Computed values

ZrInTe (P4/nmm), iodine atom occupying a tellurium lattice site (I$_\text{Te}$), 1/8 substitution
functional: r2SCAN meta-GGA
lattice constant a: 4.042 Å
c lattice constant: 8.978 Å
average distance from the dopant site to its 5 nearest neighbors: 3.094 Å
per-atom volume change ΔV/V$_{0}$: 0.437 %

Mg$_{3}$RhIn$_{3}$ (P6$_{3}$/mmc), zinc atom occupying an indium lattice site (Zn$_\text{In}$), 1/12 substitution
functional: r2SCAN meta-GGA
lattice constant a: 8.584 Å
c lattice constant: 4.451 Å
average distance from the dopant site to its 11 nearest neighbors: 3.036 Å
per-atom volume change ΔV/V$_{0}$: -1.978 %